Simulation summary

At the PBEsol+SOC level, As1 Co4 La2 Sb3 in #38 shows a magnetization M of 0.3 μ_B/atom.
According to r2SCAN, Au5 V3 in #38 has a magnetization M of 0.9 μ_B/atom.
At the r2SCAN+D3(BJ) level, TiAu2 in I4/mmm (-1.2% biaxial strain in the (100) plane) shows a magnetization M of 0.2 μ_B/atom.
According to PBEsol, tetragonal iron hemiboride in #140 has a magnetization M of 1.1 μ_B/atom. In experiments on Fe2B (I4/mcm), the saturation moment per atom is 1.28 μB (Al2Cu type, bulk magnetic measurements).
According to HSE06, Cr2 O1 in #164 (on the lattice of V2O) has a magnetization M of 1.4 μ_B/atom.
According to HSE06, MnSeF in P3m1 (+1.5% shear strain between [11-20] and [1-100]) has a magnetization M of 1.3 μ_B/atom.
According to PBEsol+SOC, CrZnAl2 in I-4m2 (on the lattice of WZnAl2) has a magnetization M of 0.0 μ_B/atom.
At the r2SCAN level, VSi5C6 in P3m1 shows a magnetization M of 0.1 μ_B/atom.